{"compound": "Mg₂TeSe", "space_group": "P4/mmm, No. 123", "method": "AM05", "remark": "doubtful: it includes the strain energy of another functional's geometry", "ΔH_mix relative to MgSe (Fm3̄m) and MgTe (Fm3̄m) [meV atom⁻¹]": 52.31}